CaLaSe2 (P4/mmm), neutral Ca-on-La antisite, 32-atom cell / HSE06 / N(E) within ~0.4 eV of E_F 0.259 states/eV per atom